Relaxed structures from a DFT study of the C vacancy at the 30° Shockley partial in C (Fd-3m)

They can include metastable forms and reference structures, such as a clean host or a free molecule. Learned potentials proposed many of the starting structures, and made any amorphous part.

The defect in the dipole's cell (C575, charge -1, net moment 1 μB), relaxed in r2SCAN:
575
Lattice="13.4648 -12.3769 0.6472 12.7765 12.3769 -0.4994 0 0 10.0687" pbc="T T T"
C 7.855 5.921 -0.177
C 10.814 3.853 -0.056
C 16.623 4.379 -0.073
C 12.256 5.91 -0.054
C 16.611 5.911 -0.086
C 9.326 6.434 -0.112
C 18.056 6.429 -0.129
C 9.336 7.988 -0.097
C 9.403 1.783 -0.022
C 13.779 1.799 0.016
C 10.85 2.31 -0.015
C 15.215 2.318 -0.006
C 15.183 3.858 -0.041
C 12.268 4.368 -0.044
C 13.711 6.421 -0.05
C 13.717 7.961 -0.037
C 10.813 8.49 -0.047
C 15.169 8.47 -0.045
C 10.849 10.034 -0.001
C 15.191 10.009 -0.01
C 12.324 10.547 0.026
C 8.117 -0.293 0.134
C 12.402 -0.262 0.088
C 9.509 0.237 0.078
C 13.835 0.256 0.07
C 8.142 -1.854 0.206
C 16.839 -1.789 0.182
C 18.379 -4.362 0.312
C 6.736 -3.943 0.311
C 6.735 -2.456 0.302
C 5.28 -4.431 0.372
C 19.851 -3.828 0.382
C 19.848 -2.253 0.365
C 3.85 -1.86 0.466
C 21.366 -1.766 0.595
C 3.883 -0.282 0.557
C 2.502 0.25 0.62
C 2.627 1.815 0.739
C 25.871 -0.263 0.753
C 21.485 -0.214 0.846
C 24.448 0.267 0.784
C 4.128 2.316 0.803
C 4.16 3.863 0.864
C 21.662 2.386 0.986
C 21.68 3.91 1.005
C 5.643 4.359 0.978
C 7.12 6.447 1.045
C 20.223 1.906 1.116
C 8.607 3.844 1.14
C 18.785 4.419 1.115
C 18.78 5.934 1.11
C 6.025 -0.437 1.201
C 7.183 1.745 1.156
C 8.639 2.295 1.188
C 17.374 2.341 1.211
C 13.004 3.854 1.226
C 17.35 3.879 1.177
C 10.07 4.366 1.179
C 14.45 4.37 1.217
C 10.061 5.915 1.166
C 14.438 5.907 1.205
C 11.526 6.426 1.198
C 15.885 6.421 1.186
C 11.536 7.97 1.213
C 15.888 7.954 1.193
C 12.999 8.48 1.231
C 14.572 -0.256 1.346
C 18.878 -0.209 1.336
C 11.66 0.252 1.337
C 15.995 0.265 1.324
C 11.595 1.795 1.269
C 15.946 1.811 1.259
C 13.038 2.313 1.262
C 13.033 10.023 1.272
C 14.491 10.536 1.275
C 11.744 -10.543 1.376
C 13.203 -10.029 1.381
C 13.237 -8.486 1.427
C 14.7 -7.975 1.445
C 13.234 -3.86 1.444
C 13.201 -2.319 1.412
C 10.289 -1.815 1.42
C 14.642 -1.801 1.407
C 10.229 -0.272 1.363
C 7.346 0.203 1.352
C 10.348 -7.96 1.467
C 10.353 -6.428 1.479
C 14.712 -6.431 1.466
C 11.8 -5.913 1.46
C 16.176 -5.92 1.498
C 11.789 -4.376 1.452
C 16.168 -4.372 1.49
C 8.887 -3.882 1.496
C 17.63 -3.85 1.531
C 8.862 -2.345 1.465
C 17.597 -2.302 1.488
C 6.008 -1.909 1.549
C 19.053 -1.751 1.52
C 20.203 0.432 1.456
C 19.117 -6.452 1.621
C 7.455 -5.935 1.56
C 7.45 -4.416 1.556
C 20.593 -4.363 1.687
C 4.556 -3.917 1.656
C 4.571 -2.394 1.67
C 22.076 -3.866 1.795
C 22.107 -2.319 1.849
C 4.736 0.213 1.792
C 23.609 -1.819 1.912
C 1.782 -0.272 1.858
C 0.364 0.258 1.891
C 23.735 -0.254 2.024
C 22.351 0.278 2.078
C 4.863 1.765 2.058
C 22.387 1.855 2.186
C 6.385 2.247 2.304
C 6.384 3.824 2.287
C 20.959 4.424 2.289
C 7.856 5.919 2.341
C 19.504 2.451 2.363
C 19.501 3.939 2.355
C 7.858 4.355 2.357
C 16.622 4.382 2.445
C 16.611 5.914 2.433
C 9.327 6.432 2.406
C 18.056 6.435 2.39
C 9.339 7.984 2.422
C 9.395 1.782 2.498
C 13.779 1.8 2.535
C 18.096 1.849 2.469
C 10.847 2.308 2.504
C 15.214 2.32 2.513
C 10.812 3.852 2.462
C 15.182 3.86 2.478
C 12.267 4.367 2.474
C 12.256 5.91 2.463
C 13.711 6.422 2.468
C 13.719 7.963 2.48
C 10.815 8.488 2.472
C 15.174 8.473 2.472
C 10.853 10.031 2.518
C 15.204 10.014 2.505
C 12.325 10.545 2.546
C 13.912 -10.551 2.625
C 12.405 -0.261 2.607
C 16.727 -0.243 2.604
C 9.47 0.24 2.609
C 13.835 0.256 2.59
C 18.121 0.286 2.551
C 11.046 -10.015 2.664
C 15.384 -10.036 2.652
C 11.069 -8.476 2.704
C 15.423 -8.493 2.704
C 12.52 -7.967 2.696
C 12.528 -6.427 2.714
C 13.982 -5.915 2.719
C 9.618 -4.387 2.742
C 13.971 -4.373 2.712
C 11.057 -3.865 2.711
C 15.425 -3.858 2.726
C 11.027 -2.325 2.68
C 15.39 -2.316 2.69
C 8.119 -1.835 2.728
C 12.462 -1.805 2.659
C 16.835 -1.789 2.699
C 8.025 -0.301 2.662
C 16.898 -7.989 2.755
C 8.183 -6.437 2.794
C 16.911 -6.436 2.776
C 9.628 -5.918 2.751
C 18.382 -5.924 2.843
C 18.381 -4.361 2.828
C 6.716 -3.898 2.833
C 6.701 -2.354 2.824
C 5.276 -4.419 2.892
C 19.857 -3.832 2.896
C 19.86 -2.262 2.878
C 3.884 -1.86 2.981
C 21.399 -1.779 3.1
C 3.988 -0.302 3.063
C 2.549 0.245 3.12
C 20.271 0.431 3.18
C 25.871 -0.263 3.279
C 21.591 -0.223 3.298
C 24.457 0.266 3.31
C 2.639 1.81 3.251
C 4.133 2.309 3.316
C 4.163 3.86 3.378
C 20.257 1.906 3.537
C 21.681 2.395 3.483
C 21.687 3.915 3.516
C 5.644 4.358 3.494
C 18.787 4.417 3.637
C 18.781 5.934 3.631
C 7.121 6.447 3.563
C 7.161 1.738 3.683
C 8.632 2.29 3.708
C 17.377 2.34 3.733
C 8.603 3.841 3.658
C 13.005 3.854 3.744
C 17.352 3.878 3.698
C 10.069 4.364 3.697
C 14.451 4.369 3.735
C 10.061 5.913 3.684
C 14.437 5.907 3.724
C 11.526 6.425 3.716
C 15.884 6.42 3.704
C 11.537 7.969 3.731
C 15.886 7.952 3.713
C 13.001 8.479 3.749
C 18.969 -0.204 3.779
C 11.664 0.252 3.848
C 16.005 0.265 3.845
C 11.597 1.795 3.786
C 15.95 1.81 3.779
C 13.039 2.313 3.78
C 13.035 10.022 3.788
C 14.494 10.537 3.79
C 11.749 -10.542 3.896
C 13.205 -10.027 3.9
C 13.238 -8.484 3.945
C 13.202 -2.318 3.931
C 10.291 -1.815 3.932
C 14.645 -1.8 3.926
C 10.236 -0.27 3.871
C 14.578 -0.256 3.868
C 7.271 0.201 3.937
C 10.353 -7.957 3.983
C 14.701 -7.973 3.963
C 10.355 -6.426 3.996
C 14.713 -6.429 3.983
C 11.802 -5.912 3.977
C 16.178 -5.917 4.016
C 11.79 -4.375 3.97
C 16.171 -4.368 4.007
C 8.887 -3.882 4.007
C 13.236 -3.859 3.962
C 17.637 -3.845 4.047
C 8.864 -2.345 3.977
C 17.61 -2.293 4.001
C 19.081 -1.742 4.026
C 19.118 -6.452 4.138
C 7.457 -5.936 4.069
C 7.451 -4.417 4.063
C 20.595 -4.363 4.205
C 4.552 -3.92 4.18
C 4.561 -2.4 4.208
C 5.983 -1.906 4.161
C 22.077 -3.867 4.313
C 22.11 -2.32 4.367
C 23.607 -1.817 4.432
C 1.793 -0.272 4.366
C 4.657 0.219 4.377
C 0.374 0.258 4.4
C 5.969 -0.434 4.525
C 23.712 -0.251 4.548
C 22.295 0.288 4.588
C 4.842 1.774 4.587
C 22.369 1.852 4.7
C 6.378 2.259 4.824
C 6.381 3.827 4.806
C 20.963 4.417 4.804
C 19.538 2.372 4.867
C 19.521 3.901 4.863
C 7.857 4.357 4.875
C 7.856 5.921 4.859
C 9.327 6.433 4.924
C 18.056 6.43 4.908
C 9.338 7.985 4.94
C 9.403 1.783 5.013
C 18.125 1.832 4.982
C 10.85 2.31 5.02
C 15.218 2.318 5.032
C 10.814 3.853 4.979
C 15.184 3.858 4.996
C 12.268 4.368 4.992
C 16.625 4.378 4.964
C 12.256 5.91 4.981
C 16.612 5.911 4.951
C 13.711 6.421 4.986
C 13.717 7.961 4.999
C 10.814 8.489 4.989
C 15.168 8.47 4.99
C 10.852 10.033 5.037
C 15.191 10.01 5.026
C 13.915 -10.551 5.14
C 12.403 -0.262 5.126
C 16.777 -0.243 5.109
C 9.509 0.237 5.113
C 13.839 0.256 5.109
C 18.215 0.297 5.057
C 13.781 1.799 5.053
C 12.327 10.546 5.062
C 11.04 -10.019 5.181
C 15.387 -10.037 5.168
C 11.067 -8.478 5.221
C 15.424 -8.493 5.22
C 12.52 -7.967 5.214
C 12.528 -6.427 5.231
C 13.983 -5.914 5.236
C 13.974 -4.371 5.229
C 11.056 -3.864 5.229
C 15.43 -3.855 5.243
C 11.025 -2.324 5.198
C 15.398 -2.312 5.206
C 8.142 -1.854 5.241
C 12.462 -1.805 5.177
C 16.853 -1.785 5.214
C 8.117 -0.292 5.169
C 16.899 -7.99 5.271
C 8.182 -6.436 5.31
C 16.912 -6.436 5.292
C 9.627 -5.918 5.268
C 9.616 -4.386 5.26
C 18.383 -4.359 5.345
C 6.736 -3.942 5.346
C 6.734 -2.456 5.338
C 18.383 -5.924 5.36
C 5.28 -4.43 5.409
C 19.857 -3.828 5.414
C 19.862 -2.254 5.397
C 3.849 -1.86 5.502
C 21.387 -1.776 5.615
C 3.883 -0.282 5.593
C 2.502 0.25 5.656
C 25.877 -0.263 5.791
C 21.542 -0.226 5.815
C 24.459 0.267 5.822
C 2.626 1.815 5.775
C 4.128 2.317 5.838
C 4.16 3.863 5.898
C 21.676 2.386 6.012
C 21.685 3.909 6.036
C 5.643 4.359 6.013
C 20.264 0.421 6.128
C 20.256 1.884 6.111
C 18.794 4.402 6.149
C 18.785 5.925 6.144
C 7.12 6.449 6.081
C 6.025 -0.437 6.236
C 7.183 1.745 6.19
C 8.639 2.295 6.223
C 8.607 3.844 6.175
C 17.359 3.87 6.213
C 10.07 4.367 6.214
C 10.061 5.915 6.202
C 14.438 5.907 6.241
C 11.525 6.426 6.233
C 15.886 6.42 6.221
C 11.535 7.971 6.25
C 15.888 7.953 6.229
C 11.596 1.795 6.304
C 15.963 1.807 6.294
C 13.04 2.312 6.297
C 17.393 2.33 6.252
C 13.005 3.854 6.262
C 14.452 4.369 6.252
C 12.998 8.48 6.267
C 13.031 10.024 6.308
C 14.489 10.537 6.312
C 11.746 -10.542 6.413
C 13.204 -10.028 6.417
C 13.205 -2.317 6.447
C 14.651 -1.799 6.441
C 10.229 -0.272 6.397
C 14.593 -0.257 6.38
C 18.973 -0.212 6.379
C 7.346 0.203 6.386
C 11.662 0.251 6.372
C 16.033 0.265 6.359
C 13.238 -8.485 6.462
C 10.351 -7.96 6.501
C 14.701 -7.974 6.48
C 10.354 -6.428 6.513
C 14.713 -6.429 6.5
C 11.802 -5.913 6.494
C 16.178 -5.918 6.533
C 11.79 -4.375 6.487
C 16.172 -4.368 6.524
C 8.887 -3.883 6.53
C 13.237 -3.858 6.478
C 8.862 -2.345 6.5
C 17.613 -2.294 6.521
C 10.289 -1.815 6.454
C 7.457 -5.938 6.594
C 7.451 -4.418 6.59
C 17.637 -3.845 6.565
C 6.008 -1.91 6.584
C 19.082 -1.748 6.561
C 19.117 -6.45 6.656
C 20.592 -4.359 6.724
C 4.557 -3.918 6.692
C 4.571 -2.394 6.706
C 22.074 -3.862 6.83
C 4.736 0.213 6.827
C 22.103 -2.314 6.883
C 23.604 -1.813 6.947
C 1.78 -0.271 6.896
C 0.36 0.258 6.929
C 23.724 -0.25 7.057
C 22.314 0.285 7.109
C 4.863 1.765 7.093
C 22.372 1.85 7.224
C 6.385 2.248 7.338
C 6.384 3.824 7.321
C 20.962 4.414 7.324
C 19.534 2.381 7.42
C 19.516 3.907 7.385
C 7.858 4.356 7.392
C 7.855 5.922 7.376
C 9.325 6.435 7.441
C 18.059 6.428 7.423
C 9.395 1.782 7.532
C 18.127 1.83 7.513
C 10.847 2.308 7.538
C 15.222 2.317 7.546
C 10.812 3.852 7.496
C 15.187 3.857 7.511
C 12.267 4.367 7.509
C 16.628 4.376 7.479
C 12.256 5.91 7.498
C 16.614 5.91 7.467
C 13.711 6.422 7.502
C 9.334 7.99 7.458
C 13.719 7.963 7.515
C 10.81 8.492 7.507
C 15.174 8.473 7.506
C 15.203 10.014 7.54
C 12.41 -0.261 7.639
C 16.78 -0.243 7.64
C 9.47 0.24 7.643
C 13.845 0.256 7.622
C 18.23 0.289 7.631
C 13.785 1.799 7.567
C 10.843 10.037 7.555
C 12.318 10.547 7.582
C 13.909 -10.551 7.662
C 11.037 -10.017 7.701
C 15.383 -10.036 7.688
C 11.067 -8.477 7.739
C 15.422 -8.493 7.739
C 12.518 -7.967 7.731
C 12.528 -6.427 7.748
C 13.973 -4.372 7.746
C 11.058 -3.865 7.745
C 11.028 -2.325 7.714
C 15.398 -2.312 7.723
C 12.464 -1.805 7.692
C 16.852 -1.787 7.735
C 8.025 -0.301 7.697
C 16.898 -7.989 7.79
C 8.184 -6.443 7.827
C 16.911 -6.436 7.81
C 9.628 -5.92 7.785
C 13.983 -5.914 7.753
C 9.618 -4.388 7.776
C 15.429 -3.856 7.76
C 8.12 -1.836 7.763
C 18.382 -5.923 7.877
C 5.278 -4.422 7.926
C 18.381 -4.36 7.864
C 6.717 -3.901 7.867
C 19.852 -3.824 7.934
C 6.701 -2.355 7.858
C 19.853 -2.25 7.918
C 3.884 -1.86 8.016
C 21.375 -1.746 8.129
C 3.987 -0.302 8.097
C 2.548 0.245 8.155
C 25.858 -0.262 8.318
C 21.571 -0.233 8.295
C 24.432 0.268 8.348
C 2.638 1.81 8.286
C 4.133 2.309 8.35
C 4.163 3.86 8.412
C 21.654 2.382 8.532
C 5.644 4.358 8.528
C 20.243 1.952 8.633
C 21.687 3.912 8.553
C 7.119 6.449 8.598
C 7.161 1.738 8.717
C 8.632 2.29 8.742
C 8.603 3.841 8.692
C 17.356 3.871 8.731
C 10.069 4.365 8.731
C 18.793 4.4 8.671
C 10.06 5.914 8.718
C 18.785 5.924 8.662
C 11.525 6.426 8.749
C 15.885 6.419 8.737
C 15.887 7.951 8.746
C 11.598 1.795 8.819
C 15.957 1.807 8.812
C 13.04 2.312 8.812
C 17.386 2.332 8.769
C 13.005 3.853 8.777
C 14.452 4.368 8.768
C 14.438 5.906 8.757
C 11.535 7.971 8.765
C 12.999 8.48 8.782
C 13.032 10.023 8.821
C 14.492 10.537 8.823
C 11.737 -10.543 8.933
C 13.198 -10.028 8.936
C 10.236 -0.271 8.904
C 14.584 -0.257 8.896
C 18.893 -0.226 8.926
C 11.665 0.251 8.88
C 16.018 0.263 8.877
C 13.235 -8.486 8.979
C 10.35 -7.957 9.018
C 14.699 -7.975 8.998
C 10.355 -6.426 9.031
C 14.712 -6.431 9.018
C 11.801 -5.912 9.012
C 11.79 -4.375 9.004
C 16.169 -4.371 9.042
C 8.887 -3.884 9.041
C 13.236 -3.859 8.995
C 8.864 -2.346 9.011
C 13.204 -2.318 8.963
C 17.606 -2.301 9.041
C 10.291 -1.816 8.965
C 14.647 -1.8 8.958
C 7.271 0.201 8.971
C 7.457 -5.94 9.102
C 16.176 -5.919 9.05
C 7.451 -4.42 9.096
C 17.632 -3.849 9.084
C 19.079 -1.728 9.079
C 19.117 -6.451 9.172
C 20.59 -4.359 9.24
C 4.553 -3.921 9.213
C 4.561 -2.401 9.241
C 5.983 -1.906 9.194
C 22.068 -3.857 9.348
C 22.091 -2.301 9.403
C 1.79 -0.272 9.4
C 4.657 0.219 9.41
C 0.368 0.258 9.433
C 23.589 -1.81 9.469
C 5.969 -0.434 9.558
C 23.667 -0.248 9.589
C 22.2 0.299 9.622
C 4.842 1.774 9.621
C 22.344 1.85 9.741
C 6.381 3.827 9.84
C 20.959 4.415 9.843
C 6.378 2.259 9.858
C 19.533 2.354 9.917
C 19.514 3.901 9.915
C 7.857 4.357 9.909
C 18.112 1.828 10.026
C 18.175 0.283 10.115
C 13.912 -10.551 10.174
C 11.026 -10.023 10.219
C 15.386 -10.038 10.202
C 12.516 -7.969 10.249
C 11.024 -2.325 10.231
C 15.391 -2.315 10.241
C 12.46 -1.805 10.21
C 16.744 -0.244 10.162
C 11.062 -8.48 10.257
C 15.423 -8.494 10.254
C 16.898 -7.991 10.306
C 8.181 -6.437 10.346
C 12.526 -6.428 10.265
C 16.91 -6.438 10.326
C 9.626 -5.919 10.303
C 13.981 -5.916 10.271
C 9.615 -4.386 10.294
C 13.971 -4.373 10.264
C 11.056 -3.865 10.263
C 15.425 -3.858 10.278
C 18.381 -5.925 10.395
